First-principles data

We ran r2SCAN on Bi<sub>2</sub>Ir (Pnnm) and found that its computed band gap is 0.0 eV. As measured, Bi2Ir (phase not stated) has a band gap of 0 eV (a metal, no gap).